Calculated properties

MACE-MPA-0 (machine-learned potential) run on In2Sc2YN5 (Immm, No. 71), (100) in-plane biaxial strain of -1% finished: energy relative to the unstrained cell = 2.795 meV/atom, mean in-plane stress, positive in tension = -3.493 GPa
MACE-MPA-0 (machine-learned potential) run on ordered Ta0.75Nb0.25C (P4/mmm, No. 123) finished: formation energy = -0.62 eV per atom
DFT-PBE run on HgMgSeTe (Pmm2, No. 25) finished: volume = 32.1 Å³ per atom
MACE-MPA-0 (machine-learned potential) run on SnMg2GeO6 (R3, No. 146) (remark: without LO-TO splitting) finished: highest zone-center phonon frequency = 634 cm⁻¹
Stillinger-Weber (force field) run on Hg3Se2Te (P3m1) finished: elastic constant C44 = 15.30 GPa, Poisson's ratio (Hill average) = 0.344, longitudinal speed of sound in a polycrystal = 2.909 km/s, transverse speed of sound in a polycrystal = 1.418 km/s, elastic Debye temperature = 152.8 K
PET-OMat-S (machine-learned potential) run on PtCoGeSi (Pmm2, No. 25) finished: volume = 13.9 Å³ per atom
PBE+D3(BJ) run on ZnCdSeTe (Pmm2, No. 25) finished: bulk modulus = 28 GPa
DFT-PBE run on Sn4Pb2SSe5 (Cm, No. 8), -1% [001] uniaxial strain finished: volume = 28.2 Å³ per atom
DFT-PBE run on Mn5Cr3Zr4 (P63/mmc, No. 194) finished: formation energy = -0.12 eV per atom
DFT-PBE run on TaSiC2 (P3m1, No. 156) (remark: doubtful) finished: density of states within about 0.4 eV of the Fermi level = 0.190 states/eV per atom
LAK run on MoNb2N3 (P-6m2, No. 187), under 4 GPa finished: density of states within about 0.2 eV of the Fermi level = 0.349 states/eV per atom
SevenNet-0 (machine-learned potential) run on Rb3K3Ag2O2 (P-4m2) (remark: without LO-TO splitting) finished: highest zone-center phonon frequency = 255 cm⁻¹
DFT-PBEsol run on NbTaAl2O8 (Immm, No. 71) finished: volume = 10.3 Å³ per atom
DFT-r2SCAN run on A15 GaMo3, -1.5% [001] uniaxial strain finished: density of states within about 0.2 eV of the Fermi level = 0.421 states/eV per atom, energy relative to the unstrained cell = 4.444 meV/atom, uniaxial stress, positive in tension = -6.170 GPa
HSE06@PBE run on ZrSn4S8Se2 (P3m1), +1.5% biaxial strain in the (0001) plane, other dimensions held finished: calculated smallest direct gap = 1.992 eV
DFT-r2SCAN run on D03 Fe3Ga (Fm-3m) finished: density of states within about 0.2 eV of the Fermi level = 0.933 states/eV per atom, mean Fermi velocity = 2.974 10⁵ m/s, spin polarisation near the Fermi level = -63.94 %, largest spin moment on one atom = 2.557 μB [measured: ordered moment = 1.5 μB (for Fe, 298 K, site A)]
PET-OMat-S (machine-learned potential) run on TiGa3In2Sb6 (Pmm2, No. 25) (remark: without LO-TO splitting) finished: highest zone-center phonon frequency = 243 cm⁻¹
DFT-PBE run on Cd4CoTb (P-62m, No. 189) finished: formation energy = -0.08 eV per atom
LAK run on ordered W0.5Mo0.5O3, isolated sheet (remark: doubtful) finished: electron affinity = 7.79 eV
GW (G0W0 from PBEsol) run on ordered Al0.5In0.5N (R-3m, No. 166), +2.25% [0001] uniaxial strain finished: calculated band gap = 2.87 eV [measured: Al0.5In0.5N (alloy, wurtzite, P63mc): optical gap = 2.56 eV (film, sputtered on sapphire, degenerate n-type 10^20-10^21 cm-3, Burstein-Moss shifted)]
PBE0@PBE run on Ruddlesden-Popper Ba2SnO4 (I4/mmm), -1.5% biaxial strain in the (110) plane finished: calculated smallest direct gap = 5.656 eV
PBE+U run on TmEuIr2Ge4 (Immm) finished: formation energy = -0.72 eV per atom
DFT-PBEsol run on ordered NbSe0.5S0.5 (P-6m2, No. 187) finished: density of states within about 0.2 eV of the Fermi level = 0.740 states/eV per atom, mean Fermi velocity = 4.500 10⁵ m/s
DFT-r2SCAN run on ScInB2S6 (R-3, No. 148) finished: mean electron effective mass = 0.80 electron masses